Simulation summary

DFT (r2SCAN) run on Ba8RhPt2Au (space group P2/m, No. 10) finished: Au quadrupolar coupling constant C_Q (absolute value) = 169 MHz, maximum gold nuclear quadrupole resonance (NQR) frequency = 85.4 MHz
r2SCAN + SOC run on Pb2Bi2Se5 (space group P-3m1) (remark: The undoped crystal's own electrons and holes change the coefficient by 10 μV/K or more up to 10¹⁸ per cm³ at 300 K, up to 10¹⁹ at 600 K and up to 10²⁰ at 900 K, and the second set's often at heavier doping and lower temperature too. Those values hang on the gap, and on giving electrons and holes the same relaxation time. r2SCAN usually makes a gap too narrow. HSE06 gives these bands a gap of 0.30 eV) finished: thermopower S (undoped, T = 600 K) = 28 μV/K, thermopower S (undoped, T = 900 K) = 59 μV/K
DD-RSH-CAM run on CaGa2P2 (space group P63/mmc, No. 194), S-for-P substitution finished: E(+/0) - E_VBM = 0.56 eV, E_CBM - E(+/0) = 0.20 eV, E(0/-) - E_VBM = 0.74 eV, E_CBM - E(0/-) = 0.01 eV
DFT (r2SCAN) run on CrRh6Ir2 (space group C2/m, No. 12) finished: Ir quadrupolar coupling constant C_Q (absolute value) = 81.5 MHz, maximum iridium nuclear quadrupole resonance (NQR) frequency = 40.8 MHz
HSE06 + SOC run on SrCu2F8 (space group I422, No. 97), holes (remark: The holes are so heavy that they may hop rather than move in bands, which the calculation assumes) finished: Seebeck coefficient (1e+18 cm⁻³ doping, 600 K) = 850 μV/K, Seebeck coefficient (1e+19 cm⁻³ doping, 600 K) = 652 μV/K, Seebeck coefficient (1e+20 cm⁻³ doping, 600 K) = 454 μV/K, Seebeck coefficient (1e+21 cm⁻³ doping, 600 K) = 258 μV/K
HSE06 + SOC run on junction between InAlP (56.25% In) and AlAsP (12.5% P), pseudomorphic on GaAs(110) finished: conduction band step from the first layer to the second layer = -0.103 eV
r2SCAN+rVV10 with HSE06 band edges run on F-43m BeS(110)/I4/mmm Bi2O2Se(103) interface finished: conduction band step from the substrate to the film = 2.81 eV
G₀W₀@PBE run on γ-CuBr, at the r2SCAN geometry finished: calculated band gap E_g = 2.27 eV [lab value: band gap 2.94 eV (298 K)]
hybrid DFT (HSE06) run on monoclinic ZrO2 (space group P21/c, No. 14), defect pair of a Cl-for-O substitution and a Sr-for-Zr substitution finished: E(4+/3+) - E_VBM = 0.33 eV, E_CBM - E(4+/3+) = 4.96 eV, E(-/2-) - E_VBM = 5.07 eV, E_CBM - E(-/2-) = 0.22 eV
r2SCAN + SOC run on Fe2Co2Ni (space group I4/mmm, No. 139) finished: magneto-crystalline anisotropy energy density K_MCA = 0.52 MJ/m³, anisotropy energy E_ani = 0.037 meV per magnetic atom, magnetic anisotropy field H_K = 0.60 T, magnetic hardness parameter = 0.37, theoretical (BH)_max = 751 kJ/m³
DFT (r2SCAN) run on Sr2MnSnSe5 (space group Cmc21, No. 36) finished: total magnon bandwidth W_mag = 15 meV, fastest spin-wave speed = 9.2 km/s
DFT (r2SCAN) run on Zr2TiAl3 (space group P63/mmc, No. 194) finished: Curie temp. = 92 K, T_MF = 103 K, Curie–Weiss θ = 103 K, total magnon bandwidth W_mag = 102 meV, spin-wave stiffness = 600 meV Å², exchange stiffness coefficient = 1.8 pJ/m